Computed values

non-crystalline In-Zn oxide of metal composition In:Zn = 1:3, O atom (neighbours Zn at 1.90 Å (which has 4 O), Zn at 2.02 Å (4 O), Zn at 2.04 Å (4 O), In at 2.07 Å (5 O); 2.38 Å from the defect) at an O vacancy (charge +2; the missing O was bonded to 2 In and 2 Zn; nearest metals Zn at 2.3 Å, Zn at 2.4 Å, In at 2.5 Å, In at 2.6 Å and Zn at 2.9 Å) by r2SCAN meta-GGA (remark: not checked against measurements; a learned potential made the glass; without the cell's charged background, about 0.2 eV higher per unit of positive charge; with the core hole its sign may differ) => O 1s XPS binding energy shift (initial-state approximation) referenced to the mean of all O sites in the defect-free film 0.54 eV, initial-state O 1s core-level binding energy shift relative to the same atom in the defect-free structure 0.53 eV
reaction Co(CO)₃(NO)(g) + e⁻ → Co(CO)₂(NO)⁻(g) + CO⁺(g) + e⁻ by CCSD(T)//ωB97X-D3(BJ) (remark: not checked against measurements; some of this molecule's thresholds have a large triples correction) => thermochemical threshold at 0 K 13.91 eV
SiC (4H polytype, (0001) surface, each top Si singly H-terminated), etch step (*C)2Si(OH)2 + H2O(g) + H2O(g) → (*C)Si(OH)3 + *CH + H2O(g) (H2O breaking the Si-C back bond, with a second H2O as the proton's relay; once the site has reacted with 1 H2O), 0.98 nm² slab model by rev-vdW-DF2//r²SCAN+rVV10 (remark: r2SCAN+rVV10 missed its lab check on barriers; a higher saddle may lie on the way; on the hexagonally stacked one of this polytype's two terraces) => ΔE‡ relative to the adsorbed reactants 2.87 eV, transition state energy E_TS referenced to the free reactants 1.90 eV, reverse barrier from the adsorbed products 2.78 eV
product complex (PC) for the ligand exchange TaBr₅(g) + GeH₄(g) → TaHBr₄(g) + GeH₃Br(g), S = 0 by ωB97M-V//ωB97X-D3(BJ) (remark: not checked against measurements) => enthalpy relative to the separated reactants at 298 K 11.2 kJ/mol
β-gallium sesquioxide [C2/m, #12], silicon–beryllium complex (Si_Ga–Be_Ga), charge +1, spin 1/2, on the Ga site with 4 O at a mean 1.84 Å and the Ga site with 4 O at a mean 1.84 Å, about Cs symmetry, nucleus: O with 1 Be at 2.04 Å and 2 Ga at 2.06 Å, with the most spin by HSE06 hybrid DFT => smallest-magnitude principal value of the ¹⁷O hyperfine tensor 82.1 MHz, intermediate-magnitude principal value of the ¹⁷O hyperfine tensor 83.1 MHz, ¹⁷O principal hyperfine coupling constant (largest in magnitude) -319 MHz, core spin-polarisation contribution to A_iso(¹⁷O) 115 MHz
TiSi2 [Fddd], Y on Ti's site, rich limits set by the pure elements or spontaneous vacancies, ignoring other compounds by optB86b-vdW on r²SCAN geometries (remark: not checked against measurements) => Y impurity formation energy in the Ti-rich limit, referenced to bulk Y 1.95 eV, Y impurity formation energy in the Si-rich limit, referenced to bulk Y 0.30 eV
H at the Σ9 (114)[1-10] symmetric tilt grain boundary in bcc W, interstitial, 2.35 solute atoms per nm² by r2SCAN meta-GGA => minimum H-W internuclear distance 1.96 Å, Bader charge of the H solute -0.43 e, expansion normal to the boundary relative to the clean boundary 0.03 Å
N-adatom 2×2 surface of AlN(0001), covered with H, reaction Ga(C2H5)3(g) + H* → Ga(C2H5)2* + C2H6(g) (exchange with a surface group; the molecule's C atom bonds to the surface group's H atom, and the rest of the molecule stays on the surface) at a surface N adatom, lateral cell area of 1.00 nm² by HSE06-D3(BJ)//r²SCAN+rVV10 (remark: not checked against measurements) => ΔE_ads before reaction (negative if bound) -1.40 eV, ΔE_rxn from the separated reactants to the separated products -1.39 eV, E(adsorbed products) − E(separated reactants), before desorption -1.82 eV, desorption energy of the gas-phase product 0.43 eV